{"formula": "cubic Te1 V3", "sg": "No. 223", "xc": "r2SCAN", "per-atom electron population of the occupied V(3d) states": 4.2, "mean energy of the filled vanadium 3d states measured from the Fermi level [eV]": -1.85, "per-atom electron population of the occupied Te(5s) states": 1.5, "mean energy of the filled tellurium 5s states measured from the Fermi level [eV]": -13.97, "per-atom electron population of the occupied Te(5p) states": 4.1, "mean energy of the filled tellurium 5p states measured from the Fermi level [eV]": -6.14}
{"formula": "orthorhombic Ni1 Se1 Sn1", "sg": "No. 29", "xc": "r2SCAN", "small-sphere absorption in water over the 400–700 nm range [μm²/μm³]": 10, "small-sphere absorption in water over the 700–1350 nm range [μm²/μm³]": 2.5}
{"formula": "wurtzite-derived Mg2SbN3", "xc": "r2SCAN", "ratio of bulk to shear moduli (K/G)": 1.93, "compressional wave velocity [km/s]": 6.96, "vt [km/s]": 3.85, "average elastic wave velocity vm [km/s]": 4.29, "T_Debye [K]": 537, "κL,min [W/m·K]": 1.4}
{"formula": "orthorhombic Fe2 Sc6 Te1", "sg": "No. 71", "xc": "r2SCAN", "total magnetic moment per atom [μB per atom]": 0.13}
{"formula": "tetragonal Fe1 In2 La6 Ni1", "sg": "No. 107", "xc": "r2SCAN", "small-sphere absorption in water over the 400–700 nm range [μm²/μm³]": 18, "small-sphere absorption in water over the 700–1350 nm range [μm²/μm³]": 6.1}
{"formula": "tetragonal Au2 Ba1 O2", "sg": "No. 141", "xc": "r2SCAN", "in-plane (ab) hole effective mass [m_e]": 1.1, "hole mass parallel to the c-axis [m_e]": 2.5}
{"formula": "triclinic Cl6 Hg2 Mg1", "sg": "No. 2", "xc": "r²SCAN+rVV10", "calculated SOC-corrected minimum direct gap [eV]": 2.93}
{"formula": "monoclinic F5 Li2 V1", "sg": "No. 15", "xc": "r²SCAN+U", "volume per atom [Å³ per atom]": 10.4}
{"formula": "cubic Co1 Cu1 Ga1 Nb1", "sg": "No. 216", "xc": "HSE06", "calculated bandgap energy [eV]": 0.00}
{"formula": "trigonal Mg1 Sn1 Te2", "sg": "No. 156", "xc": "r²SCAN+rVV10", "energy above the hull (EAH) [meV atom⁻¹]": 62, "E_coh per atom [eV per atom]": 3.17, "calculated density [g/cm^3]": 4.90, "formation energy E_f calculated with spin–orbit coupling (SOC) [eV per atom]": -0.583}
{"formula": "tetragonal Cr1 O4 Tm1", "sg": "No. 98", "xc": "r²SCAN+U", "average spin moment ms per Cr site including the moments it induces [Bohr magnetons]": 1}
{"formula": "tetragonal As1 Ga1 Ru2", "sg": "No. 123", "xc": "r2SCAN", "lightness in the CIE L*a*b* color space": 77, "colour parameter a*": -4, "colour coordinate b*": -5, "C*": 7}
{"formula": "monoclinic Br8 K1 Sb1 Sr2", "sg": "No. 10", "xc": "r²SCAN+rVV10", "volume per atom [Å³ per atom]": 36.3}
{"formula": "Ca2MgFeSi4O12", "sg": "C2", "xc": "r²SCAN+U", "me* along c [m_e]": 7.7, "electron effective mass along b [m_e]": 12, "conduction-band effective mass along the bc-plane normal [m_e]": 12}
{"formula": "monoclinic Bi1 Ga1 P1 Sr2", "sg": "No. 11", "xc": "r²SCAN+rVV10", "density of electronic states at εF [per eV per atom]": 0.41}
{"formula": "rhombohedral Ag1 Cs2 F12 Ga3", "sg": "No. 166", "xc": "r2SCAN", "per-atom electron population of the occupied Cs(5p) states": 5.9, "band center ε_5p − E_VBM of occupied Cs states [eV]": -6.73, "per-atom electron population of the occupied Ag(4d) states": 10, "band center ε_4d − E_VBM of occupied Ag states [eV]": -0.51, "per-atom electron population of the occupied Ga(4s) states": 0.4, "band center ε_4s − E_VBM of occupied Ga states [eV]": -7.79}
{"formula": "monoclinic Cl1 Cr1 I2", "sg": "No. 12", "xc": "HSE06", "calculated bandgap energy [eV]": 1.77}
{"formula": "monoclinic Co1 Si3 Y3", "sg": "No. 12", "xc": "r2SCAN", "average QTAIM atomic volume of Y [Å^3]": 16.3, "average QTAIM atomic volume of Co [Å^3]": 16.2, "average QTAIM atomic volume of Si [Å^3]": 24.4}
{"formula": "triclinic Fe3(SO4)2(OH)5·2H2O", "sg": "No. 1", "xc": "r²SCAN+U+rVV10", "hole mass 21° off [10−1] [m_e]": 3.2, "hole effective mass at 20° from the normal to the ac plane [m_e]": 8.4, "hole mass 9° off [101] [m_e]": 20}
{"formula": "monoclinic Ag2 F8 Ge1 Pb1", "sg": "No. 10", "xc": "r2SCAN", "electron effective mass for density of states calculations [m_e]": 0.88, "Nc at room temperature [cm^-3]": 2.1e+19, "energy difference between the first and second conduction bands [eV]": 2.08, "effective hole mass [m_e]": 10, "density-of-states mass md* for holes [m_e]": 10, "valence band effective density of states Nv at room temperature [cm^-3]": 8.4e+20}
{"formula": "rhombohedral Cr6 Pd1 S8", "sg": "No. 148", "xc": "r2SCAN", "mean Bader charge on palladium atoms [e]": 0.25, "mean Bader charge on chromium atoms [e]": 1.23, "mean Bader charge on sulfur atoms [e]": -0.95}
{"formula": "monoclinic Br2 I1 O1 U1", "sg": "No. 12", "xc": "r²SCAN+rVV10", "ΔE to next VB (same spin) [eV]": 0.02}
{"formula": "La2PN4", "sg": "Pnma", "xc": "r2SCAN", "total magnetic moment per atom [μB per atom]": 0.13}
{"formula": "tetragonal ordered Rb0.5K0.5OsO4", "sg": "No. 119", "xc": "r²SCAN + SOC", "μ₀M_spin [T]": 0.10}